DFT results

When Mn on the Mo site in 2H-molybdenum disulphide [#194] is calculated with G0W0@r2SCAN + r2SCAN+rVV10 relaxation energies (remark: a lower state may be missing; less sure for a partly filled d or f shell; not converged with the cell's size; not checked against measurements), the transition level above valence band (+1/0) is 0.34 eV. When a vacancy paired with a H interstitial defect in alpha-germanium (total magnetic moment 1 μB for q = -2 and 0 μB for q = -3) is calculated with r2SCAN (remark: less sure for a partly filled level; one charge would lose its carrier to a band; depends on the cell's size; this method missed its lab check), the transition level above valence band (-2/-3) is 0.49 eV and the transition level below conduction band (-2/-3) is -0.05 eV. We ran r2SCAN on Ca on the Al site in corundum (aluminum oxide) (most favourable atomic arrangement for each defect charge) (remark: not checked against measurements) and found that its transition level above valence band (+1/0) is 0.09 eV, its pressure coefficient of the transition level's height above the valence band (+1/0) is -4 meV/GPa and its pressure coefficient of the transition level's depth below the conduction band (+1/0) is 53 meV/GPa. We ran DD-RSH-CAM + a hydrogenic model with r2SCAN's band mass on Cl on the S site in wurtzite cadmium sulphide (remark: this method missed its lab check) and found that its transition level above valence band (+1/0) is 2.78 eV and its transition level below conduction band (+1/0) is 0.03 eV. In the lab, CdS (P63mc) shows a defect level below the conduction band of 0.03 eV (for Cl, donor, on S site) and a defect level below the conduction band of 32.7 meV, or 0.0327 eV (for Cl, donor). We ran DD-r2SCAN on Au on a lattice site paired with C on a lattice site in diamond cubic silicon [#227] (total magnetic moment 0 μB for q = +1 and 1 μB for q = 0) and found that its transition level above valence band (+1/0) is 0.24 eV and its transition level below conduction band (+1/0) is 0.91 eV. When Bi on the Ga site in CuAu-ordered GaAlAs<sub>2</sub> (alloy with ordered site occupancies) is calculated with r2SCAN with HSE06 band edges (remark: spin-orbit coupling matters here, and is left out; a charge may not be stable), the transition level above valence band (+2/+1) is 0.30 eV and the transition level below conduction band (+2/+1) is 1.55 eV. We ran DD-RSH-CAM on Si on Zr's site in HfZrO4 [P-1] (an ordered alloy) (remark: the carriers may be the host's own; a charge may not be stable) and found that its transition level above valence band (+4/+2) is 1.26 eV, its transition level below conduction band (+4/+2) is 5.26 eV, its transition level above valence band (+2/0) is 2.00 eV and its transition level below conduction band (+2/0) is 4.52 eV. We ran r2SCAN on an additional In atom in F-doped silica glass (SiOF) with 7% F (averaged over the lowest-energy site in each cell) (remark: not checked against measurements; the glass is a bond-switching model) and found that its transition level above valence band (+1/0) is 5.15 eV. When an added In atom in a-Ta<sub>2</sub>O<sub>5</sub> (averaged over the lowest-energy site in each cell) is calculated with HSE06 on r2SCAN geometries (remark: not checked against measurements; a learned potential made the glass), the transition level above valence band (+3/+1) is 3.13 eV. When Hf on the Ga site in wurtzite gallium nitride is calculated with r2SCAN with HSE06 band edges + a hydrogenic model with r2SCAN's band mass (remark: spin-orbit coupling matters here, and is left out; less sure for a partly filled d or f shell; the host's gap may be too narrow; this method missed its lab check), the transition level above valence band (+1/0) is 3.19 eV and the transition level below conduction band (+1/0) is 0.03 eV. When P on the O site in tetragonal HfSiO<sub>4</sub> (hafnium silicate) [#141] is calculated with G0W0@r2SCAN + r2SCAN relaxation energies (remark: the host's gap may be too narrow; not converged with the cell's size; not checked against measurements), the transition level above valence band (+1/0) is 3.85 eV and the transition level above valence band (0/-1) is 4.51 eV. When O adatom on a freestanding WSi<sub>2</sub>N<sub>4</sub> monolayer is calculated with dielectric-dependent range-separated hybrid r2SCAN (remark: such values missed their lab check), the transition level above valence band (+1/0) is -0.05 eV, the transition level below conduction band (+1/0) is 3.31 eV, the transition level relative to the vacuum level (+1/0) is -5.84 eV, the transition level above valence band (0/-1) is 0.91 eV, the transition level below conduction band (0/-1) is 2.35 eV and the transition level relative to the vacuum level (0/-1) is -4.88 eV. When Ti adatom on a freestanding SnO monolayer is calculated with r2SCAN+rVV10 (remark: the electrons may not be bound; the same atoms are lower as another defect; one charge is never the lowest in HSE06 (negative U); an unsure charge correction; such values missed their lab check), the transition level above valence band (-1/-2) is 3.87 eV, the transition level below conduction band (-1/-2) is -0.45 eV and the transition level relative to the vacuum level (-1/-2) is -1.99 eV. We ran r2SCAN with HSE06 band edges on Sb on Al's site in α-AlF3 [R-3c] (remark: an unsure finite-size correction; the host's gap may be too narrow) and found that its transition level above valence band (+2/+1) is 3.83 eV and its transition level below conduction band (+2/+1) is 6.68 eV. We ran r2SCAN+rVV10 + SOC on a vacancy of W beside a vacancy of Se in free-standing monolayer 2H-WSe2 (remark: such values missed their lab check) and found that its transition level above valence band (-1/-2) is 1.61 eV, its transition level below conduction band (-1/-2) is -0.19 eV and its transition level relative to the vacuum level (-1/-2) is -3.48 eV. We ran r2SCAN on Be on the Al site paired with an Al-site vacancy in w-aluminum nitride (total magnetic moment 1 μB for q = +1 and 0 μB for q = 0, metastable configuration at q = +1) (remark: the same atoms are lower as another defect; may be a broken-symmetry spin state; the spin is unsure; this method missed its lab check) and found that its transition level above valence band (+1/0) is 0.07 eV and its transition level below conduction band (+1/0) is 4.84 eV.